Simulation summary

formula & case & functional & remark & orientationally averaged static dielectric constant, clamped cell & static dielectric constant along the long a axis at fixed strain & κ along b (static, fixed strain) & static dielectric tensor component ε33 at fixed strain, with 3 along the polar axis c \\
\hline
Pca2₁ HfO2 with 9.38% Ba on cation sites, compensated by vacancies on 4.69% of O sites & σ = 0, single SQS configuration, Hf29Ba3O61 & LDA & a more distorted form of the stress-free polar phase is lower & 22.0 & 20.4 & 23.0 & 22.7 \\